{"compound": "InGaZnO4 quenched into the amorphous state at 3 K ps⁻¹", "system": "O atom (bonded to 1 In, 1 Ga and 2 Zn; 3.69 Å from the defect) at interstitial H (charge -1; as H on metal; nearest metals Zn at 1.8 Å, In at 2.0 Å, Zn at 2.1 Å, Ga at 3.1 Å and Ga at 3.4 Å)", "method": "HSE06 on r2SCAN geometries", "remark": "such values missed their lab check; a learned potential made the glass; usually not the lowest form at this charge; includes a lasting rearrangement of the glass", "quadrupole coupling C_Q of ¹⁷O [MHz]": -2.37}